First-principles data

Compound, Space group, Case, Method, Remark, Result
HfSTe, P2_1/m, "neutral Hf vacancy (V_Hf), 24 atoms per supercell", sX-LDA, -, calculated widest gap in the density of states around E_F 0.970 eV; calculated gap between the highest occupied and lowest unoccupied levels 0.970 eV
Co3Ir4Ru, P4/mmm, -, r2SCAN meta-GGA, -, unit-cell edge length a 2.686 Å; length of lattice vector c 14.46 Å; D_calc 16.66 g/cm³; ⟨d_NN⟩ 2.610 Å; smallest interatomic separation 2.592 Å
Mo5Ta2, R-3m, -, optB86b-vdW, -, density of states within about 0.2 eV of the Fermi energy 0.470 states/eV per atom
Cu5Pt2Rh, I4/mmm, "neutral Rh on the Cu site (Rh_Cu) (next to 6 Cu, 4 Pt and 2 Rh), 32 atoms per supercell", r2SCAN meta-GGA, -, mean outward displacement of first-shell atoms from the defect site 0.015 Å; largest host-atom relaxation distance 0.047 Å
Bi3In3Se8, R-3m, "Si substituting for Bi (Si_Bi), 1 out of 6", r2SCAN+SOC, -, density of states within about 0.4 eV of the Fermi energy 0.266 states/eV per atom
Bi3Pd2Sr2, C2/m, -, DFT (PBEsol), without LO-TO splitting, highest optical phonon frequency at Γ 127 cm⁻¹
Ni5Pt5Co2, C2/m, -, PBEsol+DMFT, -, largest lasting magnetic moment of any d shell in the paramagnetic regime 1.376 μB; maximum instantaneous local moment of a d shell 1.829 μB
Ti5Se4, I4/m, "Nb substituting for Ti (Nb_Ti) (7-fold site), 1 out of 15", HSE06 hybrid DFT, -, density of states within about 0.4 eV of the Fermi energy 0.511 states/eV per atom